Calculated properties

Calculations on LaAgSbF (P4/nmm) with r²SCAN yield an atomic volume of 21.4 Å³/atom.